Calculated properties

compound	symmetry	functional	hole effective mass mh* harmonically averaged over directions [m0]
PdNaCsH2	No. 107	PBEsol	0.584
NaRbSe	No. 129	AM05	1.188